Calculated properties

Ca on Ga's site next to interstitial F in wurtzite GaN (P63mc) (charge -1, spin 1/2, about C1 symmetry, nucleus: N with 4 Ga at 1.94 to 1.96 Å, 2.72 Å from the atom with the most spin) was studied in HSE06 (remark: the sign means little, as η is near 1), where its ¹⁴N quadrupole coupling constant e²qQ/h equals -0.21 MHz and its asymmetry parameter η equals 0.95. Within r2SCAN on HSE06 geometries, a pair made of a nitrogen vacancy and a silicon atom occupying an aluminum lattice site in AlN (charge -1, spin 1/2, about Cs symmetry, nucleus: N with 1 Si at 1.87 Å and 3 Al at 1.90 to 1.93 Å, 4.13 Å from the atom with the most spin, mean of 2 alike) is found to have a ¹⁴N quadrupole coupling constant e²qQ/h of 1.03 MHz and a N↑ − N↓ in the atom's Voronoi cell of 0.023 electrons.